According to DFT-r2SCAN, TlPdF3 (P63/mmc) has a mass density of 7.34 g cm⁻³, an energy relative to the most stable decomposition products of 58 meV per atom and an E_coh of 3.38 eV/atom. Measurements on TlPdF3 (perovskite, Pm-3m) find a density of 7.67 g/cm³ (X-ray). According to r2SCAN+U, orthorhombic NiWO₄ (Cmcm) has a mass density of 6.61 g cm⁻³ and an energy relative to the most stable decomposition products of 72 meV per atom. At the DFT-r2SCAN level, orthorhombic YAsS (Pnma) shows a mass density of 5.20 g cm⁻³, an energy relative to the most stable decomposition products of -54 meV per atom, an E_coh of 5.11 eV/atom and a N(EF) of 0.01 per eV per atom. According to DFT-r2SCAN, tetragonal YbSb₂O₄Cl (P4/mmm) has a mass density of 6.96 g cm⁻³, an energy relative to the most stable decomposition products of -27 meV per atom and an E_coh of 4.55 eV/atom. According to DFT-PBE, orthorhombic Pt₅Al₃ (Pbam) has a mass density of 14.74 g cm⁻³, an energy relative to the most stable decomposition products of -6 meV per atom, an E_coh of 5.65 eV/atom and a N(EF) of 0.32 per eV per atom. Experiment gives Pt5Al3 (Pbam) a density of 15.342 g/cm³ (X-ray). According to DFT-PBE, orthorhombic YbPtGa₂ (Cmcm) has a mass density of 11.12 g cm⁻³, an energy relative to the most stable decomposition products of -9 meV per atom, an E_coh of 3.94 eV/atom and a N(EF) of 0.95 per eV per atom. At the r2SCAN+U level, tetragonal Ca₂FeO₄ (I4/mmm) shows a mass density of 4.00 g cm⁻³ and a N(EF) of 0.086 per eV per atom. At the r2SCAN+U level, Ba2NiOsO6 (Fm-3m) shows a mass density of 7.88 g cm⁻³ and a N(EF) of 0.60 per eV per atom.